Calculated properties

orthorhombic Ta$_2$SrN$_4$ (space group Cmcm) by r2SCAN => m$_h$* along c 0.63 m0, hole effective mass along a 0.96 m0, b-axis hole mass m$_h$,b 2.4 m0
Y4AsP2Se (space group P2/m) by r2SCAN => computed bandgap 0.00 eV
orthorhombic VBa$_3$O$_6$ (space group Cmc2$_1$) by r2SCAN => electron DOS mass m$_{de}$ 1.9 m0, conduction band effective density of states N$_c$ at room temperature 6.4e+19 cm⁻³, ΔE to next CB (same spin) 0.06 eV, separation between E$_c$↑ and E$_c$↓ 2.74 eV, hole eff. mass 4.4 m0, density of states effective mass of holes 5.4 m0
monoclinic MoVNb$_3$ (space group C2/m) by r2SCAN => computed bandgap 0.00 eV
monoclinic Ga$_4$Na$_3$RbSe$_6$ (space group C2/m) by r²SCAN+rVV10 => formation energy -1.00 eV per atom
6H-Ta$_2$Ba$_4$O$_9$ (space group P6$_3$/m) by r2SCAN => avg. Bader charge (Ba) 1.60 e, avg. Bader charge (Ta) 2.91 e, avg. Bader charge (O) -1.36 e
orthorhombic Ga$_2$ZnSc (space group Cmcm) by r2SCAN => small-sphere absorption in water over the 400–700 nm range 10 μm²/μm³, small-sphere absorption in water over the 700–1350 nm range 4.4 μm²/μm³
hexagonal barium fluoride by r2SCAN => Ba 5p electron count per atom (filled states) 5.9, centre of gravity of the occupied Ba 5p states with respect to the top of the valence band -9.17 eV, F 2p electron count per atom (filled states) 5.8, centre of gravity of the occupied F 2p states with respect to the top of the valence band -1.37 eV
monoclinic ZrPuCe$_2$N$_4$ (space group P2/m) by r2SCAN => formation energy -1.74 eV per atom
monoclinic CuBa$_3$Sb$_2$O$_9$ (space group C2/m) by r²SCAN+U => absolute value of eQV_zz/h at the antimony nucleus 66.7 MHz, maximum antimony nuclear quadrupole resonance (NQR) frequency 17.7 MHz
RbNiNp2S4 (space group Cmcm) by r2SCAN => N(E$_F$) including spin-orbit coupling 0.40 per eV per atom
triclinic V$_3$Bi$_3$Sr$_2$O$_{14}$ (space group P$\bar{1}$) by r²SCAN shifted to the HSE06 gap => refractive index at 589 nm for light polarized at 35° to a 2.16, principal refractive index at 589 nm (axis inclined 26° to c) 2.16, refractive index at 589 nm for light polarized at 55° to a 2.20
monoclinic C$_7$H$_4$OBr$_2$ (space group P2$_1$/m) by r²SCAN+rVV10 => avg. Bader charge (C) 0.13 e, avg. Bader charge (H) 0.10 e, avg. Bader charge (O) -1.19 e, avg. Bader charge (Br) -0.06 e
SrLa4Bi5 (space group Immm) by r²SCAN+rVV10 => imaginary part of the interband dielectric function at 3 eV 10, imaginary part of the interband dielectric function at 5 eV 9.0
hexagonal Zn$_2$Y$_2$Te (space group P$\bar{6}$m2) by r2SCAN => NN Zn–Zn separation 2.46 Å, minimum yttrium–zinc bond distance d$_{min}$ 3.09 Å, minimum yttrium–tellurium bond distance d$_{min}$ 3.18 Å
tetragonal TaSnBa$_2$O$_6$ (space group I4/m) by r2SCAN => reflectance (λ = 450 nm) 13 %, reflectance (λ = 550 nm) 9 %, reflectance (λ = 633 nm) 6 %, reflectance (λ = 650 nm) 6 %
CsUOSe2 (space group P21/m) by r²SCAN+rVV10 => absolute value of eQV_zz/h at the oxygen nucleus 0.624 MHz, maximum oxygen nuclear quadrupole resonance (NQR) frequency 0.185 MHz
hexagonal LaCsO$_2$ (space group P6$_3$/mmc) by r2SCAN => computed direct band gap 3.41 eV
orthorhombic V$_3$BO$_6$ (space group Pnma) by r²SCAN+U => V 3d electron count per atom (filled states) 3.1, centre of gravity of the occupied V 3d states with respect to the top of the valence band -2.58 eV, B 2p electron count per atom (filled states) 0.9, centre of gravity of the occupied B 2p states with respect to the top of the valence band -7.57 eV, O 2p electron count per atom (filled states) 5.0, centre of gravity of the occupied O 2p states with respect to the top of the valence band -5.13 eV
monoclinic MgSc$_3$N (space group P2$_1$/m) by r2SCAN => stiffness coefficient c$_{11}$ 171 GPa, stiffness coefficient c$_{12}$ 43.9 GPa, stiffness coefficient c$_{13}$ 19.0 GPa, stiffness coefficient c$_{22}$ 174 GPa, stiffness coefficient c$_{23}$ 20.6 GPa, stiffness coefficient c$_{33}$ 146 GPa
tetragonal RhTiHf (space group P4/nmm) by r2SCAN => Hf 5d projected DOS at the Fermi level (states/eV per Hf atom) 0.44, Ti 3d projected DOS at the Fermi level (states/eV per Ti atom) 0.56, Rh 4d projected DOS at the Fermi level (states/eV per Rh atom) 0.36
Ba4Au3Ga (space group Pmm2) by r2SCAN => unscreened Drude plasma energy 2.90 eV, minimum unscreened plasma energy over polarizations 1.59 eV, lowest volume plasmon energy E$_p$ 7.40 eV, −ε$_1$/ε$_2$ at 633 nm 0.50, percentage of solar radiation absorbed by an opaque slab 46 %, luminous transmittance of a 10 nm thick film 50 %
monoclinic Ag$_5$Pt$_3$ (space group C2/m) by r2SCAN => small-sphere absorption in water over the 400–700 nm range 20 μm²/μm³, small-sphere absorption in water over the 700–1350 nm range 3.6 μm²/μm³
monoclinic NiBa$_4$I$_3$ (space group P2/c) by r²SCAN+rVV10 => magnetic moment per atom 0.00 μB/atom